First-principles data

1. K3Au3Sb2 in R-3m, -1.5% uniaxial strain along [0001]: DFT-PBE energy relative to the unstrained cell 0.729 meV/atom, uniaxial stress, positive in tension -0.481 GPa
2. Bi1 In1 Se2 Te1, two-dimensional crystal, -1% biaxial strain in its plane: DFT-PBEsol energy relative to the unstrained cell 1.962 meV/atom, mean in-plane stress, positive in tension -0.910 N/m
3. SrCa3Zn2N4 in Amm2, +1.5% biaxial strain in the (001) plane, other dimensions held: SevenNet-0 (machine-learned potential) energy relative to the unstrained cell 3.236 meV/atom, mean in-plane stress, positive in tension 1.945 GPa
4. ordered In0.5Ga0.25Al0.25N in I-4, #82, +4.5% shear strain between [100] and [001]: PBE+D3(BJ) energy relative to the unstrained cell 9.632 meV/atom, shear stress 5.167 GPa
5. ordered Hg0.5Zn0.5Se0.5Te0.5 in R3m, #160, +2.4% biaxial strain in the (0001) plane: DFT-PBE energy relative to the unstrained cell 8.415 meV/atom, mean in-plane stress, positive in tension 1.812 GPa
6. S1 Te2 Zr3 in R32, #155, +0.8% biaxial strain in the (0001) plane: BLYP energy relative to the unstrained cell 1.197 meV/atom, mean in-plane stress, positive in tension 1.010 GPa
7. Ge2Si in P3m1, -1% uniaxial strain along [11-20]: GFN1-xTB (tight binding) energy relative to the unstrained cell 0.802 meV/atom, uniaxial stress, positive in tension -1.078 GPa
8. As1 Nb2 O10 Ta1 in Pm, #6, -3% uniaxial strain along [010], other dimensions held: PET-OMAD-S (machine-learned potential) energy relative to the unstrained cell 10.93 meV/atom, uniaxial stress, positive in tension -8.956 GPa
9. scandium orthotantalate in P-1, #2, +0.5% uniaxial strain along [100]: DFT-PBEsol energy relative to the unstrained cell 0.101 meV/atom, uniaxial stress, positive in tension 1.121 GPa
10. full-Heusler NbFe2Al in Fm-3m, #225, -0.75% biaxial strain in the (001) plane: DFT-PBEsol energy relative to the unstrained cell 2.279 meV/atom, mean in-plane stress, positive in tension -3.505 GPa
11. ordered AlP0.5As0.5 in R3m, #160, +1% biaxial strain in the (0001) plane: GFN1-xTB (tight binding) energy relative to the unstrained cell 1.893 meV/atom, mean in-plane stress, positive in tension 1.392 GPa
12. O5 Ti1 W1 in Amm2, #38, +1.2% biaxial strain in the (001) plane: vdW-DF-C09 energy relative to the unstrained cell 6.420 meV/atom, mean in-plane stress, positive in tension 6.526 GPa
13. Fe1 Ni3 in R-3m, #166, -3.6% uniaxial strain along [0001]: PET-OMat-S (machine-learned potential) energy relative to the unstrained cell 11.99 meV/atom, uniaxial stress, positive in tension -9.877 GPa
14. β-Ti3Au, +1.6% biaxial strain in the (001) plane, other dimensions held: EAM (force field) energy relative to the unstrained cell 7.122 meV/atom, mean in-plane stress, positive in tension 3.729 GPa
15. Bi1 Li2 Nb1 O6 in R-3, #148, +0.8% biaxial strain in the (0001) plane: DFT-PBEsol energy relative to the unstrained cell 0.708 meV/atom, mean in-plane stress, positive in tension 1.563 GPa
16. Al2O3 in R-3, +4.5% shear strain between [1-100] and [0001]: PET-OMat-S (machine-learned potential) energy relative to the unstrained cell 5.304 meV/atom, shear stress 4.028 GPa
17. ordered HgS0.5Se0.5 in P3m1, #156, +2.4% biaxial strain in the (0001) plane, other dimensions held: Stillinger-Weber (force field) energy relative to the unstrained cell 12.80 meV/atom, mean in-plane stress, positive in tension 3.053 GPa
18. tetragonal zirconium(IV) oxide, -3% uniaxial strain along [001]: DFT-PBEsol energy relative to the unstrained cell 10.77 meV/atom, uniaxial stress, positive in tension -10.40 GPa
19. Ba2 Mn1 Mo1 O6 in Fm-3m, #225, +1.5% biaxial strain in the (001) plane: MACE-MPA-0+D3(BJ) (machine-learned potential) energy relative to the unstrained cell 3.236 meV/atom, mean in-plane stress, positive in tension 2.422 GPa
20. cubic perovskite caesium lead bromide, +3% uniaxial strain along [110], other dimensions held: PET-MAD-S 1.6 (machine-learned potential) energy relative to the unstrained cell 3.501 meV/atom, uniaxial stress, positive in tension 0.880 GPa
21. Au1 Co1 Si2 in Pmn21, #31, -3.6% uniaxial strain along [100], other dimensions held: SevenNet-0 (machine-learned potential) (remark: doubtful: it relaxed to a cell whose proportions differ from the given one's by over 8%) energy relative to the unstrained cell 8.435 meV/atom, uniaxial stress, positive in tension -5.715 GPa
22. Ba4 O15 Pb1 Sn5 in P4/mmm, #123, -2% biaxial strain in the (001) plane: DFT-PBE energy relative to the unstrained cell 11.27 meV/atom, mean in-plane stress, positive in tension -6.226 GPa
23. YBCO (YBa2Cu3O7), -3% biaxial strain in the (010) plane: SevenNet-0 (machine-learned potential) energy relative to the unstrained cell 13.22 meV/atom, mean in-plane stress, positive in tension -5.419 GPa
24. B2 ruthenium monoaluminide, -2% biaxial strain in the (001) plane: MACE-MPA-0 (machine-learned potential) energy relative to the unstrained cell 13.98 meV/atom, mean in-plane stress, positive in tension -8.275 GPa